First-principles data

Compound	Space group	Case	Theory	Local p-channel spin population (PAW-sphere projection) [electrons]
α-Al2O3	R-3c	Y on Al's site next to a vacancy of O, charge -1, spin 1/2, about C1 symmetry, nucleus: O with 4 Al at 1.84 to 2.05 Å, 2.99 Å from the atom with the most spin	HSE06	0.021